First-principles data

PBEsol on r2SCAN geometries gives Rh migration by the vacancy mechanism in Re (P63/mmc) (on Re's site, paired with a vacancy of Re) (remark: not checked against measurements) a migration barrier (in all three dimensions) of 2.17 eV, a top of the highest hop in which the guest moves (above the lowest guest-vacancy pair) of 2.17 eV and a solute-vacancy binding energy (positive if they attract) of 0.06 eV.
r2SCAN+rVV10//rev-vdW-DF2 gives CH3 adsorbed on Si-terminated PtSi(011) (axes b < a < c) precovered with 4.4 PF3 per nm² (1.58 nm² cell) (remark: the same calculation in rev-vdW-DF2 missed its lab check on clean surfaces; the layer rearranges into a lower form than its reference; an adsorbed state may be short-lived; the search may have missed a lower arrangement of the layer) an adsorption energy (negative if bound) of -2.97 eV and a change in adsorption energy from the clean surface (positive if weaker) of 0.11 eV.